- HfTiNbCu [No. 99]: SevenNet-l3i5 (machine-learned potential) (remark: doubtful: it relaxed to a cell whose proportions differ from the given one's by over 8%) minimum optical phonon frequency ω_min at the Γ point (imaginary modes negative) 83.99 1/cm
- Pb2Cd2SSe3 [R3m]: SevenNet-l3i5 (machine-learned potential) compression modulus 51 GPa
- SrScNiAs2 [No. 119]: r2SCAN meta-GGA E_form -1.04 eV per atom
- CsRbLi4Cl6 [No. 12]: G0W0+BSE real part of the complex refractive index at 589 nm with excitonic effects 1.696
- Ti2Ru3Al [No. 65]: r2SCAN meta-GGA electron-phonon resistivity at 300 K 13.4 μΩ-cm
- Sc2NiPtSb2 [No. 115]: r2SCAN meta-GGA shear modulus (VRH average) 64.43 GPa, Hill-averaged Young's modulus 163.4 GPa, highest Γ-point phonon frequency of the simulation cell 273.2 1/cm, alloy formation enthalpy from the F-43m parent compounds ScPtSb and ScNiSb 14.39 meV/atom, Poisson's ratio from the Hill-averaged bulk and shear moduli 0.268, aggregate compressional wave velocity VP 5.020 km/s
- Cr5NiPt2N2 [No. 139]: r2SCAN+rVV10 (remark: doubtful: it includes the strain energy of another functional's geometry) alloy formation enthalpy from the Pm-3m parent compounds Ni3PtN and Cr3PtN -109.5 meV/atom
- tetragonal scheelite BVO [No. 88], (001) plane strained biaxially by +2%, remaining dimensions unchanged: MACE-MPA-0 (machine-learned potential) strain energy per atom 9.144 meV/atom, average in-plane normal stress (+ tensile, − compressive) 5.274 GPa
- InGa3P2As2 [No. 156]: RS-DDH calculated lowest direct band-gap energy E_dir 1.191 eV
- Mg2SnGeN4 [Pmn21], -1.5% uniaxial strain along [100]: r2SCAN meta-GGA εs 9.1
- MoPt3 [No. 47]: r2SCAN+rVV10 E_form -0.28 eV per atom
- TiZrSSe3 [No. 156]: r2SCAN+D3(BJ) D_calc 4.885 g/cm³, mean nearest-neighbour (NN) spacing 2.597 Å, cell length a 3.558 Å, c-axis lattice parameter 12.65 Å, mean distance between the zirconium site and the 6 closest atoms 2.672 Å
- Tl3VSe2S2 [Fmm2]: r2SCAN meta-GGA D_calc 6.413 g/cm³, mean nearest-neighbour (NN) spacing 2.531 Å, cell length a 10.63 Å, unit-cell edge length b 11.15 Å, c-axis lattice parameter 7.742 Å, average distance from S to the nearest atom 2.143 Å
- PtNi2Zn [No. 119]: DFT (PBEsol) average volume per atom 12.2 Å3/atom
- MoHfFeAl [No. 99]: HSE06 hybrid DFT electronic density of states near the Fermi level (within about 0.2 eV) 0.473 states/eV per atom, spin polarisation in the vicinity of the Fermi level -34.12 %, largest on-site spin moment 2.715 μ_B
- D019 Fe3Ga, under uniaxial strain of +1.6% in the [0001] direction, other dimensions fixed: DFT-LDA magnetic moment 1.36 μ_B/atom